First-principles data

amorphous SiO2 with 4.1 OH per nm², (benzene)(1,3-cyclohexadiene)ruthenium adsorbed on a full inhibitor layer of acetic acid (bound by AcOH + OH* → C2H3O2* + H2O; 3.4 per nm²), 1.45 nm² cell, gas at 10 Pa by transition-state theory on r2SCAN+rVV10 (remark: not checked against measurements; one patch of a glass that a learned potential made; the slab has a lower form; with estimated vibrations) → log10 of the equilibrium fractional coverage of the molecular (non-dissociated) precursor state at 250 °C, ignoring its reactions -7.7
bare TiN(100) surface, bis(tert-butylimido)bis(dimethylamido)molybdenum adsorbed on a full inhibitor layer of 3-hexyne (bound by hexyne → C6H9* + ½ H2; 2.8 per nm²), surface cell area 1.78 nm², p = 10 Pa by transition-state theory on optB88-vdW//r2SCAN+rVV10 (remark: not checked against measurements; its electronic state is in doubt; with estimated vibrations) → log10 of the equilibrium fractional coverage of the molecular (non-dissociated) precursor state at 250 °C, ignoring its reactions -7.3
OH-terminated amorphous HfO2 (6.7 OH nm⁻²), tetrakis(tert-butoxo)hafnium adsorbed, surface cell area 2.39 nm², p = 10 Pa by transition-state theory on optB88-vdW//r2SCAN+rVV10 (remark: not checked against measurements; one patch of a glass that a learned potential made) → log10 of the equilibrium fractional coverage of the molecular (non-dissociated) precursor state at 250 °C, ignoring its reactions 0.0
Ru (0001), bare, dichlorobis(cyclopentadienyl)hafnium adsorbed on a full inhibitor layer of aniline (bound by aniline → C6H6N* + ½ H2; 1.9 per nm²), surface cell area 1.57 nm², p = 10 Pa by transition-state theory on r2SCAN+rVV10 (remark: not checked against measurements; with estimated vibrations) → log10 of the equilibrium fractional coverage of the molecular (non-dissociated) precursor state at 250 °C, ignoring its reactions -3.5
OH-terminated amorphous Al2O3 (7.2 OH nm⁻²), methoxo(methyl)bis(methylcyclopentadienyl)hafnium adsorbed, surface cell area 2.22 nm², p = 10 Pa by transition-state theory on ωB97M-V//r2SCAN+rVV10 (remark: not checked against measurements; includes a rearrangement of the surface; one patch of a glass that a learned potential made; the slab has a lower form) → log10 of the equilibrium fractional coverage of the molecular (non-dissociated) precursor state at 250 °C, ignoring its reactions -4.8
W (110), bare, bis(ethylcyclopentadienyl)ruthenium adsorbed on a full inhibitor layer of butylphosphonic acid (bound by BuPO3H2 → PC4H10O3* + ½ H2; 5.4 per nm²), surface cell area 1.48 nm², p = 10 Pa by transition-state theory on r2SCAN+rVV10 (remark: not checked against measurements; with estimated vibrations) → log10 of the equilibrium fractional coverage of the molecular (non-dissociated) precursor state at 250 °C, ignoring its reactions -9.5
a-Si3N4 with 4.3 NH2/nm² and 4.3 NH/nm², MoCl5 adsorbed on a full inhibitor layer of pivalic acid (bound by tBuCOOH + NH2* → C5H9O2* + NH3; 3.4 per nm²), less one molecule per cell,, surface cell area 1.16 nm², p = 10 Pa by transition-state theory on HSE06-D3(BJ)//r2SCAN+rVV10 (remark: not checked against measurements; one patch of a glass that a learned potential made; the slab has a lower form; with estimated vibrations) → log10 of the equilibrium fractional coverage of the molecular (non-dissociated) precursor state at 400 °C, ignoring its reactions -6.4
Cu (111), bare, HfCl4 adsorbed on a full inhibitor layer of 2,2,6,6-tetramethyl-3,5-heptanedione (enol) (bound by Hthd → C11H19O2* + ½ H2; 1.3 per nm²), less one molecule per cell,, surface cell area 1.48 nm², p = 10 Pa by transition-state theory on rev-vdW-DF2//r2SCAN+rVV10 (remark: not checked against measurements; with estimated vibrations) → log10 of the equilibrium fractional coverage of the molecular (non-dissociated) precursor state at 250 °C, ignoring its reactions -3.3